Na5LiCl6 (C2/m)
functional: r2SCAN shifted to the HSE06 gap
refractive index at long wavelengths: 1.60
electronic permittivity: 2.56
refractive index at 589 nm: 1.62
birefringence at long wavelengths: 0.000
birefringence at 589 nm: 0.000
Abbe number: 49